{"formula": "SrPd5Sb3 (strontium palladium antimonide)", "sg": "Cmcm", "xc": "r2SCAN", "optical reflectivity R at 450 nm [%]": 46, "optical reflectivity R at 550 nm [%]": 53, "optical reflectivity R at 633 nm [%]": 59, "optical reflectivity R at 650 nm [%]": 60}